Simulation summary

scandium tantalum oxide Sc$_{6}$TaO$_{12}$ (R$\bar{3}$), (11$\bar{2}$0) surface plane, 9.2 Å film | HSE06 hybrid DFT (remark: doubtful: it includes the strain energy of another functional's geometry) | surface formation energy: 0.76 J/m2
RuRhCo (I4mm) | DFT (PBEsol) | formation energy: 0.10 eV/atom
hafnium zinc nitride Hf$_{3}$Zn$_{3}$N (Fd$\bar{3}$m), Ag$_{Zn}$ (6-fold site), 1 in 12 | r2SCAN meta-GGA | N(E) within ~0.4 eV of E$_{F}$: 0.556 states/eV per atom
Pt3Cu (Cmmm), neutral Cu vacancy, 32-atom cell, Pt-rich | DFT (PBEsol) | formation energy: 0.80 eV
MgPd$_{2}$Cu intermetallic (P4/mmm), Pt$_{Pd}$, 1 in 16 | DFT (PBEsol) | N(E) within ~0.4 eV of E$_{F}$: 0.271 states/eV per atom
M-type GdTaO$_{4}$ (C2/c), (010) surface plane, 16.5 Å film | HSE12 | largest local magnetic moment (spin contribution): 6.944 μB
Mg3PtPd2Zn3 (P-62m) | BEEF-vdW | N(E) within ~0.4 eV of E$_{F}$: 0.344 states/eV per atom
CrPt$_{3}$ intermetallic (I4/mmm) | DFT (PBEsol) | N(E) within ~0.4 eV of E$_{F}$: 1.056 states/eV per atom | largest local magnetic moment (spin contribution): 2.443 μB [experiment: CrPt3 (Pm-3m): ordered moment = 2.22 μB (for Cr, 300 K, ordered alloy)]
sodium molybdenum fluoride NaMoF$_{6}$ (Fm$\bar{3}$m), (001) surface plane, 12.5 Å film | optB88-vdW | net magnetization: 0.12 μ_B/atom
Ta4Mo3 (R-3m), neutral Mo-on-Ta antisite (site 2 of 2), 28-atom cell, Mo-rich | r2SCAN meta-GGA | formation energy: -0.10 eV
Sn4Si2Ge5N (P1), middle pair | PET-MAD-S 1.6 (machine-learned potential) (remark: doubtful: the cells may differ in a second way, such as a distortion that only some of them made, so their differences needn't come from the stated change) | pair binding energy (negative = bound): -1.532 eV
TlBO$_{3}$ (R$\bar{3}$c) | r2SCAN meta-GGA | m$_{e}$*: 0.34 m₀